Simulation summary

compound, space group, case, functional, result, lab value
HfSnGe₄Si₂O₁₆, Cm, -, PBEsol, V/N 9.7 Å^3/atom, -
silica, Pna2₁, "+3.6% strain along [001], no Poisson relaxation", PBE+D3(BJ), CBM effective mass 0.54 m0, "SiO2 (amorphous): electron mass = 0.5 m_e (film, tunnelling effective mass, thermally grown thin oxide, Fowler-Nordheim tunnelling)"
Li₂TaNbS₆, R3, under biaxial strain of +2% in the (0001) plane, PBE, V/N 20.0 Å^3/atom, -
TaNbO4, Cmmm, at 10 GPa, PBEsol, density of states N(E) averaged over approximately E_F ± 0.2 eV 0.445 states/eV per atom, -
NbMo3, P2/m, -, MACE-MPA-0 (machine-learned potential), wavenumber of the lowest-lying optical phonon at the Brillouin zone centre (negative if imaginary) 175.1 cm^-1, -
Nb3WO8, C2/m, "-2.25% biaxial strain in the (001) plane, other dimensions held", PET-OMat-S (machine-learned potential), strain energy 18.65 meV per atom; avg. in-plane stress (+ = tension) -10.75 GPa, -
cubic perovskite barium zirconate, -, P = 12 GPa, r²SCAN, calculated E_gap 3.83 eV, "BaZrO3 (cubic perovskite, Pm-3m) at ambient pressure: band gap = 5.3 eV"
Mo₄SSe₅Te₂, P3m1, -, PET-OMat-S+D3(BJ) (machine-learned potential), V/N 20.5 Å^3/atom, -
LuNaSSe, I4₁md, -, PBE, a-axis length 5.612 angstrom; cell parameter along the c axis 11.71 angstrom; density ρ 5.565 g/cm3; mean distance to the closest neighbouring atom 2.732 angstrom; shortest center-to-vertex distance in the S coordination polyhedron 2.657 angstrom; maximum first-shell S–neighbour separation r_max 3.000 angstrom, -
TiTaAl2, Amm2, -, PBEsol, E_f -0.32 eV per atom, -
MnNi4B2Ge, I4/mcm, -, PBE, V/N 10.2 Å^3/atom, -
PZT 50/50, Amm2, -, PBEsol, m_h* (harmonic average over directions) 0.519 m0, -